Computed values

cubic HfSi$_{31}$ (I$\bar{4}$3m, cubic) by hybrid DFT (HSE06) => volume 21 Å³ per atom
cubic HfAu$_{2}$Zn (Fm$\bar{3}$m, cubic) by r2SCAN+rVV10 => volume 17 Å³ per atom